Formula; System; Theory; Remark; Result
bare W(110); one impact of a neutral 15 eV Ar atom, incident along the normal, aimed at a point 0.1 Å from the middle of the widest gap between the top atoms, on a line that passes 1.57 Å from W at the top and 1.73 Å from W at the top, slab at 0 K, depths below the host's highest atom, negative above it; r²SCAN molecular dynamics; one trajectory, not a mean; "projectile kinetic energy E_k at time 1.3 fs 15.02 eV; projectile kinetic energy E_k at time 8.9 fs 14.94 eV; projectile kinetic energy E_k at time 16.6 fs 14.51 eV; projectile kinetic energy E_k at time 24.5 fs 13.16 eV; projectile kinetic energy E_k at time 33 fs 9.58 eV; projectile kinetic energy E_k at time 44.5 fs 1.40 eV"
clean Pt(111); one impact of a neutral 14.3 eV Xe atom, incidence angle 45° from the surface normal, impact parameters 1.08 and 1.87 Å to two top-layer Pt atoms, slab at 0 K, depth measured from the topmost host atom, positive inward; r²SCAN molecular dynamics; one trajectory, not a mean; "projectile kinetic energy E_k at time 90.7 fs 6.95 eV; projectile kinetic energy E_k at time 94.8 fs 5.96 eV; projectile kinetic energy E_k at time 133.6 fs 6.95 eV; projectile kinetic energy E_k at time 173.5 fs 7.41 eV; projectile kinetic energy E_k at time 232.6 fs 7.35 eV; projectile kinetic energy E_k at time 272.2 fs 7.30 eV"
H/Si(100)-(2×1) (two H per dimer, one on each atom); one impact of a neutral 25 eV Ar atom, incident along the normal, aimed at a point 0.1 Å from the middle of the widest gap between the top atoms, on a line that passes 1.91 Å from Si 1.2 Å below the top and 0.15 Å from Si 2.5 Å below the top, slab at 0 K, depths below the host's highest atom, negative above it; r²SCAN molecular dynamics; one trajectory, not a mean; "projectile kinetic energy E_k at time 39.9 fs 6.29 eV; projectile kinetic energy E_k at time 41.8 fs 3.87 eV; projectile kinetic energy E_k at time 166.4 fs 0.07 eV; projectile kinetic energy E_k at time 291.8 fs 0.12 eV; projectile kinetic energy E_k at time 417.2 fs 0.01 eV; projectile kinetic energy E_k at time 542.6 fs 0.01 eV"